formula; space group; system; theory; formation energy [eV per atom]; experiment
ordered Ge₀.₁₂₅Si₀.₈₇₅; P4̄3m; -; r2SCANh; 0.00; -
Sr₅Cr₅O₁₄; R3̄m; -; r2SCAN+rVV10; -2.78; -
NiSnP; P2₁/c; -; r2SCAN; -0.29; -
Sc₃₆GaGe₁₈N₁₈; P6̄m2; spin-unpolarized; r2SCAN; -1.41; -
Ca7Ag16CuTe16; Cm; -; HSEsol; -0.73; -
Sb₂TeS₂; R3m; -; optB86b-vdW; -0.23; -
Zr₅Si₄; P2₁/c; spin-unpolarized; r2SCAN; -0.95; Zr5Si4 (P41212): formation enthalpy -195.3 kcal/mol (298 K)
PtCdSi; Pnma; -; r2SCAN; -0.36; -